First-principles data

Calculations on NaLi3Ag2Sb2 [P-4m2] with r²SCAN+rVV10 yield a shear modulus G of 27 GPa and a modulus of elasticity of 70 GPa.
Calculations on ZnBe4Te5 [I-4] with DD-r²SCANH with spin-orbit coupling yield a calculated electronic band gap of 2.8 eV.
Calculations on a (10-1)-oriented surface of LiAlSiTe4 [Pm] with r2SCAN meta-GGA (remark: may be polar) yield a surface energy σ of 0.3 J/m2.
Calculations on TaAu2 [Cmcm] with r²SCAN+rVV10, from the Fermi surface yield a mean plasma frequency of 3.94 eV.
With Boltzmann equation in PET-MAD, on a structure that the potential relaxed and DFT didn't, we obtain for Cs2TlGaTe4 [C2/c] (temperature: 300) a mean phonon thermal conductivity κ_ph at room temperature from the Peierls-Boltzmann equation with a learned interatomic potential of 0.21 W/(m K), a maximum directional lattice thermal conductivity κ_lat at room temperature (BTE with MLIP force constants) of 0.24 W/(m K), a phonon thermal conductivity κ_ph in the direction where it is lowest, from the Boltzmann equation with an ML potential at room temperature of 0.18 W/(m K), a lattice thermal conductivity anisotropy ratio κ_max/κ_min at room temperature (BTE, machine-learned potential) of 1.32, a MLIP-BTE average κ_lat at room temperature with no isotope scattering of 0.22 W/(m K) and an average phonon broadening relative to mode frequency at room temperature from the BTE with a machine-learning force field of 5.96 %.
Calculations on ZnGa3Al3 [R3] with DFT (PBEsol) yield a bulk modulus B of 71 GPa.
With r²SCAN+U, we obtain for Sc2MoO6 [P2/c] a mass per unit volume of 4.80 g/cm^3 and a ΔE vs. competing phases of 23 meV atom⁻¹.
With r²SCAN, at 300 K with vibrations, we obtain for YNbN2 [P63/mmc] an equilibrium volume at room temperature (r2SCAN + phonons) of 12.28 Å³/atom.
Calculations on Ca3Fe7Si6O24 [C2] with derived from displacements and Berry phases for the dielectric response (r²SCAN+U) yield an average polar-mode frequency ⟨ω⟩ of 107 cm⁻¹.
With HSE06 hybrid DFT, we obtain for Bi2Pd3Se6 [I-43m] a cell volume per atom of 39 Å³/atom.
Calculations on Ni2GeO4 [Fd-3m] with r2SCAN meta-GGA yield a heat of formation of -1.5 eV/atom.
Calculations on Nb5V4O12 [Pm] with r²SCAN+U yield a magnetic moment per atom of 0.0 μB/atom.
Calculations on Bi6Ti3O14Te [Pnc2] with r2SCAN meta-GGA yield a mass per unit volume of 8.36 g/cm^3, a ΔE vs. competing phases of 7 meV atom⁻¹ and an energy of cohesion of 4.91 eV/atom.
With r2SCAN meta-GGA, we obtain for Ca2FeMo3O12 [I41/a] a heat of formation of -2.4 eV/atom.
With r2SCAN meta-GGA, we obtain for Zr4B2BiS [P-6m2] a shear modulus G of 84 GPa and a modulus of elasticity of 207 GPa.
Calculations on K3(O2)Br [P4/mmm] with HSE06 hybrid DFT yield a calculated smallest direct band-gap energy E_g,dir of 3.44 eV.
Calculations on Ac2Ge2O7 [P21/c] (temperature: 300) with r2SCAN meta-GGA yield a Γ_4ph/Γ_total of heat-carrying phonons at room temperature (r2SCAN, BTE) of 6.6 % and a phonon mean free path at 50% cumulative lattice thermal conductivity at room temperature (BTE, r2SCAN) of 23.2 nm.
With r²SCAN, on the structure from HSEsol, we obtain for ordered Mg0.9375Cd0.0625Te2 [R-3] a high-frequency dielectric constant calculated with r2SCAN of 8.94.
Calculations on Sc4ZrN5 [I4/m] (spin-orbit: if heavy) with r2SCAN meta-GGA yield a ρ(300 K) for 8 nm × 8 nm wire (r2SCAN, SOC-corrected where applicable) of 28.4 μΩ·cm.
With r2SCAN meta-GGA, we obtain for Ca6Pd3PtO12 [P-1] a magnetic moment per atom of 0.0 μB/atom.
Calculations on ZnTaNbO6 [P1] with HSE06 hybrid DFT yield a cell volume per atom of 13 Å³/atom.
With r²SCAN+rVV10, we obtain for Hf(TeO3)2 [P21/c] a mass per unit volume of 5.46 g/cm^3 and a ΔE vs. competing phases of 67 meV atom⁻¹.
With HSE06 hybrid DFT, we obtain for Y4C3 [I-43d] a calculated smallest direct band-gap energy E_g,dir of 1.15 eV, a mass per unit volume of 5.35 g/cm^3 and a ΔE vs. competing phases of 61 meV atom⁻¹.
Calculations on half-Heusler LiAuSb with r2SCAN meta-GGA yield a mass per unit volume of 8.33 g/cm^3, a ΔE vs. competing phases of 159 meV atom⁻¹ and a Fermi-level density of states of 0.41 per eV per atom.
With r2SCAN meta-GGA, we obtain for a (101)-oriented surface of MgZnSi2N4 [P21] (remark: may be polar) a surface energy σ of 2.3 J/m2.
With r2SCAN meta-GGA, we obtain for ThOs4Sb12 [Im-3] a cell volume per atom of 24 Å³/atom.
With r²SCAN+rVV10, we obtain for the (001) surface of LiIn3AlP3TeS [Imm2] a surface energy σ of 0.5 J/m2.
With r²SCAN+rVV10, we obtain for CaPb4Se5 [R-3m] a cell volume per atom of 28 Å³/atom.
With r²SCAN with independent particles and HSE06's gap, at long wavelengths, we obtain for LiMg2Be8AlN8 [C2/m] (gap: HSE06, wavelength: 589, thickness: 500) a long-wavelength refractive index (IPA) of 2.05 and an IPA birefringence Δn(0) in the static limit of 0.081.
With r²SCAN+rVV10, we obtain for rock-salt lead polonide a magnetic moment per atom of 0.0 μB/atom.
With r²SCAN+rVV10, we obtain for Hg2Ta3Se6 [P3m1] a mass per unit volume of 9.06 g/cm^3, a ΔE vs. competing phases of 22 meV atom⁻¹, an energy of cohesion of 4.63 eV/atom and a Fermi-level density of states of 0.48 per eV per atom.
Calculations on SrAlSn [P3m1] with DFT-LDA yield a magnetic moment per atom of 0.0 μB/atom.